Calculated properties

| compound | space group | case | method | remark | result |
|---|---|---|---|---|---|
| CoSi | P213, #198 | freestanding 1.1 nm (100) film, 20 atomic layers, both faces Co/Si-terminated and cut 1.32 Å above the next Co/Si layer, 300 K, current along the less conductive in-plane <100> axis, by projection on atomic spheres | DFT-r2SCAN | magnetic here, unlike the bulk, perhaps spuriously; functionals differ widely on its moments | share of the ballistic conductance (layer 13 from the top, Si) 0.3 %; share of the ballistic conductance (layer 14 from the top, Co) 3.6 %; share of the ballistic conductance (layer 15 from the top, Co) 5.1 %; share of the ballistic conductance (layer 16 from the top, Si) 0.5 %; share of the ballistic conductance (layer 17 from the top, Si) 0.5 %; share of the ballistic conductance (layer 18 from the top, Co) 7.8 % |
| CoSi2 | Fm-3m, #225 | freestanding 1.23 nm (111) film, 12 atomic layers, both faces Si-terminated and cut 0.77 Å above the next Co layer, with 8.2 Cl atoms/nm² adsorbed in an ordered layer on the top face, 300 K, current along [10-1], by projection on atomic spheres | DFT-r2SCAN | - | share of the ballistic conductance (layer 6 from the top, Si) 2.2 %; share of the ballistic conductance (layer 7 from the top, Si) 2.4 %; share of the ballistic conductance (layer 8 from the top, Co) 17.7 %; share of the ballistic conductance (layer 9 from the top, Si) 2.9 %; share of the ballistic conductance (layer 10 from the top, Si) 2.9 %; share of the ballistic conductance (layer 11 from the top, Co) 27.2 % |
| AlCo | Pm-3m, #221 | freestanding 1.2 nm (110) film, 6 atomic layers, with 8.9 Cl atoms/nm² adsorbed in an ordered layer on the top face, 300 K, current along [001], by projection on atomic spheres | DFT-PBEsol | the adsorbed atoms are so close that they probably repel and overlap | share of the ballistic conductance (on the adsorbed Cl) 1.6 %; share of the ballistic conductance (layer 1 from the top, Al/Co) 20.1 %; share of the ballistic conductance (layer 2 from the top, Al/Co) 15.0 %; share of the ballistic conductance (layer 3 from the top, Al/Co) 9.4 %; share of the ballistic conductance (layer 4 from the top, Al/Co) 9.9 %; share of the ballistic conductance (layer 5 from the top, Al/Co) 14.2 % |
| IrSi | Pnma | free-standing 0.63 nm thick (001) film, 8 atomic layers, both faces Si-terminated and cut 0.89 Å above the next Ir layer, 300 K, current along [010], by projection on atomic spheres | DFT-r2SCAN | - | share of the ballistic conductance (layer 1 from the top, Si) 6.2 %; share of the ballistic conductance (layer 2 from the top, Ir) 18.8 %; share of the ballistic conductance (layer 3 from the top, Ir) 21.5 %; share of the ballistic conductance (layer 4 from the top, Si) 3.4 % |
| Mo | Im-3m, #229 | free-standing [111] nanowire (d = 1.18 nm), 19 atoms per repeat, 300 K, current along the wire, by projection on atomic spheres | DFT-r2SCAN | - | share of the ballistic conductance (on the undercoordinated atoms) 80.0 % |
| Co | Fm-3m, #225 | freestanding 0.52 nm (100) film, 3 atomic layers, 300 K, current along [011], by projection on atomic spheres | DFT-PBEsol | - | share of the ballistic conductance (layer 1 from the top) 35.6 %; share of the ballistic conductance (layer 2 from the top) 28.7 % |
| Ag | Fm-3m, #225 | freestanding 1.85 nm (100) film, 9 atomic layers, 300 K, current along [011], by projection on atomic spheres | DFT-r2SCAN | - | share of the ballistic conductance (layer 1 from the top) 10.2 %; share of the ballistic conductance (layer 2 from the top) 10.8 %; share of the ballistic conductance (layer 3 from the top) 11.6 %; share of the ballistic conductance (layer 4 from the top) 11.6 %; share of the ballistic conductance (layer 5 from the top) 11.9 % |
| W | Im-3m, #229 | freestanding 2.92 nm (110) film, 13 atomic layers, 300 K, current along [1-1-1], by projection on atomic spheres | DFT-r2SCAN | - | share of the ballistic conductance (layer 7 from the top) 6.5 % |
| MoSi2 | I4/mmm | free-standing 1.81 nm thick (110) film, 8 atomic layers, with 5.6 H atoms/nm² adsorbed in an ordered layer on the top face, 300 K, current along [1-1-1], by projection on atomic spheres | DFT-r2SCAN | - | share of the ballistic conductance (on the adsorbed H) 0.2 %; share of the ballistic conductance (layer 1 from the top, Mo/Si) 41.5 %; share of the ballistic conductance (layer 2 from the top, Mo/Si) 3.7 %; share of the ballistic conductance (layer 3 from the top, Mo/Si) 3.3 %; share of the ballistic conductance (layer 4 from the top, Mo/Si) 3.7 %; share of the ballistic conductance (layer 5 from the top, Mo/Si) 4.0 % |
| AlNi | Pm-3m, #221 | freestanding 0.74 nm (111) film, 9 atomic layers, both faces Al-terminated, with 7.1 H atoms/nm² adsorbed in an ordered layer on the top face, 300 K, current along [10-1], by projection on atomic spheres | DFT-r2SCAN | - | share of the ballistic conductance (layer 6 from the top, Ni) 24.6 %; share of the ballistic conductance (layer 7 from the top, Al) 2.7 %; share of the ballistic conductance (layer 8 from the top, Ni) 15.7 %; share of the ballistic conductance (layer 9 from the top, Al) 2.7 % |
| MoP | P-6m2 | free-standing 1.75 nm thick (0001) film, 11 atomic layers, both faces Mo-terminated, with 5.5 N atoms/nm² adsorbed in an ordered layer on the top face, 300 K, current along [11-20], by projection on atomic spheres | DFT-r2SCAN | - | share of the ballistic conductance (layer 6 from the top, P) 0.8 %; share of the ballistic conductance (layer 7 from the top, Mo) 14.0 %; share of the ballistic conductance (layer 8 from the top, P) 0.9 %; share of the ballistic conductance (layer 9 from the top, Mo) 19.0 %; share of the ballistic conductance (layer 10 from the top, P) 0.7 %; share of the ballistic conductance (layer 11 from the top, Mo) 18.8 % |
| Ru | P63/mmc, #194 | freestanding 0.7 nm (10-10) film, 6 atomic layers, both faces Ru-terminated and cut 0.78 Å above the next layer, with 8.7 F atoms/nm² adsorbed in an ordered layer on the top face, 300 K, current along [1-210], by projection on atomic spheres | DFT-r2SCAN | magnetic here, unlike the bulk, perhaps spuriously; functionals differ widely on its moments | share of the ballistic conductance (layer 6 from the top) 18.6 % |
| Al2Cu | I4/mcm, #140 | freestanding 3.96 nm (110) film, 37 atomic layers, both faces Al-terminated and cut 1.35 Å above the next Al layer, 300 K, current along [001], by projection on atomic spheres | DFT-r2SCAN | - | share of the ballistic conductance (layer 1 from the top, Al) 2.5 %; share of the ballistic conductance (layer 2 from the top, Al) 1.1 %; share of the ballistic conductance (layer 3 from the top, Cu) 6.1 %; share of the ballistic conductance (layer 4 from the top, Al) 1.1 %; share of the ballistic conductance (layer 5 from the top, Al) 2.3 %; share of the ballistic conductance (layer 6 from the top, Al) 1.2 % |
| NiSi | Pnma | free-standing 1.17 nm thick (010) film, 7 atomic layers, with 3.5 F atoms/nm² adsorbed in an ordered layer on the top face, 300 K, current along [100], by projection on atomic spheres | DFT-r2SCAN | - | share of the ballistic conductance (layer 6 from the top, Ni/Si) 13.9 %; share of the ballistic conductance (layer 7 from the top, Ni/Si) 18.7 % |
| NiSi2 | Fm-3m, #225 | freestanding 4.97 nm (111) film, 48 atomic layers, both faces Si-terminated and cut 0.78 Å above the next Ni layer, 300 K, current along [10-1], by projection on atomic spheres | DFT-r2SCAN | - | share of the ballistic conductance (layer 13 from the top, Si) 1.1 %; share of the ballistic conductance (layer 14 from the top, Ni) 3.9 %; share of the ballistic conductance (layer 15 from the top, Si) 1.1 %; share of the ballistic conductance (layer 16 from the top, Si) 1.1 %; share of the ballistic conductance (layer 17 from the top, Ni) 4.0 %; share of the ballistic conductance (layer 18 from the top, Si) 1.1 % |
| Pt | Fm-3m, #225 | freestanding 0.42 nm (110) film, 3 atomic layers, 300 K, current along [1-10], by projection on atomic spheres | DFT-PBEsol | - | share of the ballistic conductance (layer 1 from the top) 30.1 %; share of the ballistic conductance (layer 2 from the top) 39.8 % |
| Au | Fm-3m | free-standing 1.47 nm diameter [111] nanowire, 69 atoms per repeat, 300 K, current along the wire, by projection on atomic spheres | DFT-r2SCAN | the k-mesh may miscount a channel | share of the ballistic conductance (on the undercoordinated atoms) 59.0 % |
| AlPt | P213, #198 | freestanding 0.34 nm (110) film, 6 atomic layers, both faces Al-terminated and cut 0.65 Å above the next Al/Pt layer, 300 K, current along [001], by projection on atomic spheres | DFT-r2SCAN | - | share of the ballistic conductance (layer 1 from the top, Al) 5.6 %; share of the ballistic conductance (layer 2 from the top, Al/Pt) 23.4 %; share of the ballistic conductance (layer 3 from the top, Pt) 18.6 %; share of the ballistic conductance (layer 4 from the top, Pt) 18.5 %; share of the ballistic conductance (layer 5 from the top, Al/Pt) 28.5 %; share of the ballistic conductance (layer 6 from the top, Al) 5.4 % |
| Mo2N | I41/amd, #141 | freestanding 0.75 nm (101) film, 12 atomic layers, both faces Mo-terminated and cut 0.94 Å above the next Mo/N layer, 300 K, current along [010], by projection on atomic spheres | DFT-r2SCAN | - | share of the ballistic conductance (layer 1 from the top, Mo) 18.9 %; share of the ballistic conductance (layer 2 from the top, Mo) 7.7 %; share of the ballistic conductance (layer 3 from the top, N) 1.7 %; share of the ballistic conductance (layer 4 from the top, N) 1.0 %; share of the ballistic conductance (layer 5 from the top, Mo) 7.9 %; share of the ballistic conductance (layer 6 from the top, Mo) 12.9 % |
| Nb | Im-3m, #229 | free-standing [111] nanowire (d = 1.73 nm), 37 atoms per repeat, 300 K, current along the wire, by projection on atomic spheres | DFT-r2SCAN | magnetic here, unlike the bulk, perhaps spuriously; functionals differ widely on its moments; its moments gain little, and may vanish with more k-points; another spin state competes; the k-mesh may miscount a channel | share of the ballistic conductance (on the undercoordinated atoms) 52.0 % |
| RuSi | Pm-3m | free-standing 0.62 nm thick (110) film, 3 atomic layers, 300 K, current along [001], by projection on atomic spheres | DFT-r2SCAN | - | share of the ballistic conductance (layer 1 from the top, Ru/Si) 40.4 %; share of the ballistic conductance (layer 2 from the top, Ru/Si) 19.1 % |
| TiN | Fm-3m, #225 | freestanding 1.2 nm (110) film, 8 atomic layers, 300 K, current along [1-10], by projection on atomic spheres | DFT-r2SCAN | - | share of the ballistic conductance (layer 1 from the top, Ti/N) 17.6 %; share of the ballistic conductance (layer 2 from the top, Ti/N) 10.6 %; share of the ballistic conductance (layer 3 from the top, Ti/N) 9.1 %; share of the ballistic conductance (layer 4 from the top, Ti/N) 12.6 % |
| TaN | P-6m2 | free-standing 0.92 nm diameter [2-1-10] nanowire, 18 atoms per repeat, as Ta9N9, 300 K, current along the wire, by projection on atomic spheres | DFT-r2SCAN | magnetic here, unlike the bulk, perhaps spuriously; functionals differ widely on its moments | share of the ballistic conductance (on the undercoordinated atoms) 78.0 % |
| AlMo3 | Pm-3n, #223 | freestanding 0.68 nm (100) film, 5 atomic layers, both faces Al/Mo-terminated, 300 K, current along the less conductive in-plane <100> axis, by projection on atomic spheres | DFT-r2SCAN | magnetic here, unlike the bulk, perhaps spuriously; functionals differ widely on its moments | share of the ballistic conductance (layer 1 from the top, Al/Mo) 28.7 %; share of the ballistic conductance (layer 2 from the top, Mo) 13.6 %; share of the ballistic conductance (layer 3 from the top, Al/Mo) 15.5 % |